First-principles data

Formula, Symmetry, System, Theory, Remark, Result
Sc15Hf6Hg4Cd2B36, C2/m, "(001) surface, slab: large", "BEEF-vdW, on RPBE's structures", -, BEEF-vdW oxygen adsorption energy E_ads 1.29 eV
(010) PdRhSe2S2 surface, No. 29, slab: large, "BEEF-vdW, on RPBE's structures", -, BEEF-vdW oxygen adsorption energy E_ads 1.94 eV; BEEF-vdW adsorption energy of OOH 3.99 eV; ΔΔE_ads(O − OOH) from DFT with BEEF-vdW -2.04 eV
(0001) Hf3Zr2Hg2C2N2 surface, No. 166, slab: large, "BEEF-vdW, on RPBE's structures", -, BEEF-vdW oxygen adsorption energy E_ads 1.58 eV
(10-11) Ag4ZnGa3O8 surface, No. 166, slab: large, "BEEF-vdW, on RPBE's structures", relaxed again to a volume 8% larger than its try's, BEEF-vdW oxygen adsorption energy E_ads 3.08 eV; BEEF-vdW adsorption energy of OOH 4.19 eV; ΔΔE_ads(O − OOH) from DFT with BEEF-vdW -1.10 eV